Computed values

We ran HISS on InCd2AuS4 [I-42m] (remark: without LO-TO splitting) and found that its top zone-centre optical mode is 331 cm^-1.